Simulation summary

When a Cl atom (bonded to C of the surface; accepting an H bond from O) of reacted ClF3 (split into CH3Cl (with CH3 from the slab, with no bond to the surface), CH3F (with CH3 from the slab, with no bond to the surface) and 2 × F (on Si)) on (101)-oriented α-cristobalite SiO₂ with surface concentrations of 2.4 × 10¹⁴ OSi(CH3)3/cm² and 2.4 × 10¹⁴ OH/cm² (coverage 0.61 per nm²) is calculated with r2SCAN on r2SCAN+rVV10 geometries (remark: one of several forms of this termination; other products may be lower), the initial-state Bader charge of Cl (no core hole) is -0.30 e, the Q_Bader of Cl (final state, incl. core-hole charge) is 0.26 e and the change in adsorbate Bader electron population from the ground state to the core-hole state (overestimates electron transfer) is 0.44. When the reaction Al(C2H5)2* + TaCl5* → Al(C2H5)2Cl* + TaCl4* on Al-terminated Al3Ta(110) is calculated with harmonic transition-state theory on r2SCAN+rVV10//rev-vdW-DF2 (remark: the same calculation in rev-vdW-DF2 missed its lab check on barriers), the log10 of the forward rate constant in s⁻¹ at 200 °C, per site at unit coverages is 10.4, the log10 of the forward rate constant in s⁻¹ at 300 °C, per site at unit coverages is 10.5 and the log10 of the forward rate constant in s⁻¹ at 400 °C, per site at unit coverages is 10.6. We ran DFT (r2SCAN) on an O atom (neighbours Zn at 1.93 Å (which has 3 O), Zn at 2.02 Å (4 O), In at 2.17 Å (4 O), In at 2.18 Å (5 O); 2.6 Å from the defect) at an O vacancy holding one H (charge +1; as H on metal; the missing O was bonded to 2 In and 1 Zn; nearest metals In at 2.0 Å, Zn at 2.1 Å, In at 2.1 Å, Ga at 3.5 Å and In at 3.5 Å) in In-Ga-Zn oxide (amorphous, 4:2:3 metal atomic ratio) (remark: such values missed their lab check; a learned potential made the glass) and found that its ¹⁷O quadrupolar coupling constant C_Q is -2.34 MHz and its EFG asymmetry parameter η is 0.59. When the complex formed by N in an interstitial position and O in an interstitial position (Nᵢ–Oᵢ) in diamond cubic Si (Fd-3m, no. 227) (charge 0, spin 1/2, about Cs symmetry, nucleus: Si with 4 Si at 2.34 to 2.36 Å, 3.78 Å from the atom with the most spin, mean of 2 alike) is calculated with DD-PBE0 on HSE06 geometries (remark: this charge is never the stable one), the net spin within the atom's Voronoi cell is 0.031 electrons. When the elementary step CH₃C(O)CHC(CH₂)O* + * → CH₂C(O)CHC(CH₂)O* + H* on Ru(10-15) is calculated with RPBE//rev-vdW-DF2 (remark: not checked against measurements), the ΔE_rxn (species adsorbed separately) is -0.44 eV. We ran rev-vdW-DF2 on the reaction HCl* → Cl* + H* on Mo(110) precovered with 8.9 Cl per nm² (1.12 nm² cell) (remark: this method missed its lab check on clean surfaces' barriers; the barrier may be too high, as the path starts above the reactants' lowest state; the layer rearranges into a higher form than its reference, and a lower one may exist) and found that its activation energy from the adsorbed reactant is 0.75 eV and its Ea,app (from the gas-phase reactant) is 0.56 eV. We ran DFT (r2SCAN) on the rutile TiO₂ (112)[1-10] symmetric tilt grain boundary (remark: from thin grains and few k-points, so it can be tenths of an eV off; may depend on the cell's size) and found that its EHO − E_VBM(bulk) is -0.10 eV and its lowest unoccupied state energy referenced to the bulk conduction-band minimum is 0.11 eV. We ran r2SCAN + Landauer transport on Ni at the Σ7 (321)[-111] symmetric tilt grain boundary in bcc W (substituting for W, 5.32 solute atoms per nm²) (remark: this method missed its lab check on pure metals' clean boundaries; the solute changed the boundary's structure; may not be converged) and found that its additional specific resistance due to the solute is 0.4 fΩ m², its Sharvin-corrected specific resistance is 1.58 fΩ m², its mean reflection coefficient for electrons is 56.7 % and its Landauer–Büttiker conductance per unit area is 0.3596 ×10¹⁵ S/m². When the gas-phase reaction Al(CH3CH(CH3)O)(CH3)2 + SiH(OSiH3)3 → Al(Si(OSiH3)3)(CH3)2 + CH3CH(CH3)OH (second reactant: a molecular model of a hydride; surface modeled: silica) is calculated with ωB97M-V//ωB97X-D3(BJ) (remark: not checked against measurements; another of the model's groups binds in the highest saddle, which may lie too low), the singlet TS enthalpy at 298 K with respect to the isolated reactants (step 2 of 2) is 106.3 kJ mol⁻¹. When an O atom (bonded to 3 In and 1 Ga; to 2 In and 1 Ga without the defect; 2.08 Å from the defect) at an O vacancy holding one H (charge +1; as H on metal; the missing O was bonded to 3 In and 1 Ga; nearest metals In at 1.9 Å, In at 2.1 Å, Ga at 2.4 Å, In at 2.4 Å and Ga at 3.3 Å) in amorphous InGaZnO4 is calculated with DFT (r2SCAN) (remark: such values missed their lab check; a learned potential made the glass; includes a lasting rearrangement of the glass), the ¹⁷O quadrupolar coupling constant C_Q is -1.04 MHz and the EFG asymmetry parameter η is 0.66. When the complex formed by a F atom occupying a N lattice site and a Ga vacancy (FN–VGa) in wurtzite GaN (P6₃mc, no. 186) (charge 0, spin 1/2, about C1 symmetry, nucleus: F with 3 Ga at 2.06 to 2.11 Å, part of the defect, 3.62 Å from the atom with the most spin) is calculated with DD-PBE0 on HSE06 geometries, the isotropic ¹⁹F hyperfine coupling constant is -4.75 MHz, the axial component b of the fluorine-19 hyperfine interaction (A∥ = a_iso + 2b) is 1.74 MHz and the net spin within the atom's Voronoi cell is 0.000 electrons. When the gas-phase dissociative electron attachment e⁻ + RhCp(C2Me2)(CO) → Rh(C2Me2)(CO)⁻ + Cp (C2Me2: 2-butyne) is calculated with ωB97M-V//ωB97X-D3(BJ) (remark: not checked against measurements), the thermochemical threshold Eth(0 K) is 1.94 eV. We ran TASK on interstitial H near the interfaces of the Si(110)/SiO₂/HfO₂ stack (1.7 Å into the amorphous SiO2 from interface 4, the lower (110) face of Si against SiO2, bonded to 1 O at charge +1, bonded to 2 Hf at charge -1) (remark: one site in one model; one charge is only metastable; the H stays a proton, with its electrons on the stack's own atoms; a charge may be bound only by the small cell; its depth differs with its charge; the same calculation in HSE06 missed its lab check) and found that its ε(0/-1) − E_VBM, Si is -0.27 eV. We ran BEEF-vdW on rev-vdW-DF2 geometries on an ordered monolayer of the silanetriol C2H8O3Si (O-H* + R-Si(OH)3 → O-Si(OH)2R* + H2O, R = ethyl) on hydroxylated α-Al2O3(0001), with 15.3 bridging OH per nm² (5.11 molecules per nm², 1 per cell) (remark: not checked against measurements; the silanes aren't cross-linked) and found that its average reaction energy per adsorbate (uncoated surface and gas as reference, negative = favourable) is 0.51 eV. When an isolated pair of neutral Nb and Os atoms (lowest electronic state found, spin-unrestricted) is calculated with scalar-relativistic PBE0 (remark: unlike r2SCAN's), the net number of unpaired electrons at 0.8 Å is 1. We ran rev-vdW-DF2 on atomic C adsorbed on Ni-terminated δ-Ni2Si(100) (axes b < a < c) and found that its nearest surface Ni distance from adsorbate C is 1.80 angstrom and its nearest surface Si distance from adsorbate C is 1.98 angstrom.